First-principles data

Compound	Space group	System	Theory	Frequency below which phonons contribute 50% of κL in 100 nm grains [cm⁻¹]	Frequency below which phonons contribute 90% of κL in 100 nm grains [cm⁻¹]
Hg2Mo2O7	No. 2	at 300 K	r2SCAN	58	606
SrNiOS	No. 129	at 300 K	r2SCAN	75	152
MnRhTeO6	No. 163	at 300 K	r2SCAN+U	95	224
NaCdPO4	Pnma	at 600 K	r2SCAN	61	237
BiAlO3	No. 54	at 300 K	r2SCAN	75	363
Ba4Cu2O7	P21/c	at 300 K	r2SCAN	59	128
Zr3Ni4Bi4	No. 121	at 300 K	r2SCAN	55	113
Ca3GeO	No. 62	at 600 K	r2SCAN	115	308
CuGa3As2Te2	No. 115	at 300 K	r2SCAN+rVV10	64	121
BeGeAsP	No. 24	at 600 K	r2SCAN	85	154
SrLa2Se4	No. 122	at 600 K	r2SCAN+rVV10	52	135
Ba3GeS5	No. 140	at 300 K	r2SCAN+rVV10	40	149
half-Heusler YAuSn	-	at 300 K	r2SCAN	57	125
InGaN2	I-42d	at 300 K	r2SCAN	116	216
MnInAlSe4	No. 82	at 600 K	r2SCAN+rVV10	39	80
CaCuMg30O32	No. 123	at 300 K	r2SCAN	147	367
MgNiO2	No. 141	at 600 K	r2SCAN+U	131	370
NaSr3NbO6	R-3c	at 300 K	r2SCAN	72	210
Ba2TbNbO6	No. 87	at 300 K	r2SCAN	127	351
NaBaBi	No. 189	at 600 K	r2SCAN+rVV10	40	63
TbBi2O4Br	No. 123	at 300 K	r2SCAN	70	317
Gd2HfO5	No. 63	at 300 K	r2SCAN	77	211
NaTmGeO4	Pnma	at 300 K	r2SCAN	69	178
CsZn4(BO3)3	No. 13	at 300 K	r2SCAN	46	123